formula & symmetry & case & functional & remark & substitution energy E_sub [eV] \\
\hline
BPd3 & Pnma & copper replacing palladium (13-fold site), 1 in 24 & vdW-DF2 & doubtful: it includes the strain energy of another functional's geometry & 0.36 \\